Simulation summary

According to DFT-PBEsol, a neutral indium antisite on the scandium site in tetragonal ScHf4In5 (#123) (40-atom cell) has a density of states within about 0.4 eV of the Fermi level of 0.629 states/eV per atom.
At the DFT (LDA) level, In substituting for Pd (4-fold site) in Sr2PtPd3Si4 (C222) (1 in 9) shows a density of states within about 0.4 eV of the Fermi level of 0.451 states/eV per atom.
At the DFT (LDA) level, neutral interstitial tin in hexagonal Zr6FeSn2 (#189) (27-atom cell) shows a density of states within about 0.4 eV of the Fermi level of 0.897 states/eV per atom.
According to DFT-PBEsol, silver incorporated on the indium sublattice (site 2 of 3) in orthorhombic Ba2Zn3In4Ga (#21) (1 in 12) has a density of states within about 0.4 eV of the Fermi level of 0.426 states/eV per atom.
At the DFT (r2SCAN) level, a neutral aluminum antisite on the magnesium site in trigonal Mg3Y3PdCuAl (#143) (27-atom cell) shows a density of states within about 0.4 eV of the Fermi level of 0.655 states/eV per atom.
At the hybrid DFT (HSE06) level, Ni4Si (I4/m) shows a density of states within about 0.4 eV of the Fermi level of 0.631 states/eV per atom.
According to rVV10, I substituting for Te (site 3 of 4) in WMo2VTe8 (Pmm2) (1 in 16) has a density of states within about 0.4 eV of the Fermi level of 0.302 states/eV per atom, a spin polarisation near the Fermi level of -9.99 %, a net spin moment of the cell of 0.615 μB and a largest spin moment on one atom of 0.524 μB.
According to DFT (r2SCAN), monoclinic SnGe7 (#6) has a density of states within about 0.4 eV of the Fermi level of 0.043 states/eV per atom.
At the optB88-vdW level, Sr3Ti2RuO9 (P-3m1) shows a density of states within about 0.4 eV of the Fermi level of 0.226 states/eV per atom, a spin polarisation near the Fermi level of -34.43 % and a largest spin moment on one atom of 1.271 μB.
According to AM05, NaCl-type indium monoselenide has a density of states within about 0.4 eV of the Fermi level of 0.444 states/eV per atom.
According to DFT-PBEsol, a neutral gallium antisite on the aluminum site (site 1 of 3) in trigonal GaAl5 (#164) (24-atom cell) has a density of states within about 0.4 eV of the Fermi level of 0.414 states/eV per atom.
At the DFT (r2SCAN) level, the neutral hydrogen interstitial in tetragonal Ca2RhN2 (#139) (25-atom cell) shows a density of states within about 0.4 eV of the Fermi level of 0.630 states/eV per atom.
According to r2SCAN+D3(BJ), monoclinic TiSnSSe3 (#8) (remark: doubtful) has a density of states within about 0.4 eV of the Fermi level of 0.254 states/eV per atom.
At the hybrid DFT (HSE06) level, sulfur incorporated on the nitrogen sublattice (next to 1 Mo and 5 Sc) in monoclinic Sc3MoN4 (#13) (1 in 16) shows a density of states within about 0.4 eV of the Fermi level of 0.118 states/eV per atom.
At the DFT (r2SCAN) level, Ni substituting for Ag in CaAgZnSi2 (I-4m2) (1 in 5) shows a density of states within about 0.4 eV of the Fermi level of 0.217 states/eV per atom.
According to v2-sregTM, Pb substituting for Ag (site 1 of 3) in Sr2Ag4SnGe3 (C222) (1 in 12) has a density of states within about 0.4 eV of the Fermi level of 0.370 states/eV per atom.
According to DFT-PBEsol, chromium incorporated on the iron sublattice (site 4 of 4) in cubic Fe15Ni (#221) (1 in 30) (remark: doubtful) has a density of states within about 0.4 eV of the Fermi level of 0.971 states/eV per atom, a spin polarisation near the Fermi level of 7.05 %, a net spin moment of the cell of 64.49 μB and a largest spin moment on one atom of 2.521 μB.
At the BLYP level, ZrTiGeSi3 (C2221) shows a density of states within about 0.4 eV of the Fermi level of 0.401 states/eV per atom.
According to DFT-PBEsol, tetragonal LaYMg6 (#123) has a density of states within about 0.4 eV of the Fermi level of 0.494 states/eV per atom, a shear modulus (Hill average) of 27.00 GPa, a Young's modulus (Hill average) of 66.23 GPa, an elastic constant C11 of 87.29 GPa, an elastic constant C12 of 4.40 GPa and an elastic constant C13 of 30.43 GPa.
According to hybrid DFT (HSE06), hafnium incorporated on the vanadium sublattice in orthorhombic VGa2O4 (#74) (1 in 4) has a density of states within about 0.4 eV of the Fermi level of 0.032 states/eV per atom, a spin polarisation near the Fermi level of 2.87 %, a net spin moment of the cell of 2.999 μB and a largest spin moment on one atom of 2.302 μB.
According to HISS, gallium incorporated on the aluminum sublattice (site 1 of 6) in trigonal RhCu3Al6 (#156) (1 in 18) has a density of states within about 0.4 eV of the Fermi level of 0.147 states/eV per atom.
According to hybrid DFT (HSE06), tetragonal Mg6LaIn2 (#123) has a density of states within about 0.4 eV of the Fermi level of 0.315 states/eV per atom.
At the optB88-vdW level, tantalum incorporated on the zirconium sublattice in tetragonal ScZrBi (#139) (1 in 10) shows a density of states within about 0.4 eV of the Fermi level of 0.956 states/eV per atom.
According to r2SCAN+D3(BJ), arsenic incorporated on the germanium sublattice in triclinic PdGeSe4 (#2) (1 in 6) has a density of states within about 0.4 eV of the Fermi level of 0.338 states/eV per atom.
According to hybrid DFT (HSE06), Ga5AlN3As3 (P31m) has a density of states within about 0.4 eV of the Fermi level of 0.074 states/eV per atom.
At the DFT-PBEsol level, monoclinic Ba3Au2Ge4 (#12) shows a density of states within about 0.4 eV of the Fermi level of 0.520 states/eV per atom.
At the BEEF-vdW level, monoclinic La4Sn2O (#11) shows a density of states within about 0.4 eV of the Fermi level of 0.893 states/eV per atom.
According to r2SCAN+SOC, Se substituting for N in NbCrN (P4/nmm) (1 in 8) has a density of states within about 0.4 eV of the Fermi level of 0.412 states/eV per atom.
At the hybrid DFT (HSE06) level, a neutral Ta-on-V antisite in V2TaNbO8 (Immm) (36-atom cell) shows a density of states within about 0.4 eV of the Fermi level of 0.055 states/eV per atom, a spin polarisation near the Fermi level of 65.13 %, a net spin moment of the cell of 12 μB and a largest spin moment on one atom of 1.683 μB.
At the hybrid DFT (HSE06) level, antimony incorporated on the tin sublattice in cubic La4Sn3 (#220) (1 in 12) shows a density of states within about 0.4 eV of the Fermi level of 0.526 states/eV per atom.
At the r2SCAN-L level, a neutral vanadium antisite on the manganese site in tetragonal V5MnSi2 (#115) (32-atom cell) shows a density of states within about 0.4 eV of the Fermi level of 1.001 states/eV per atom.
According to MS-PBEl, Ca2RhPdSn4 (Amm2) has a density of states within about 0.4 eV of the Fermi level of 0.370 states/eV per atom.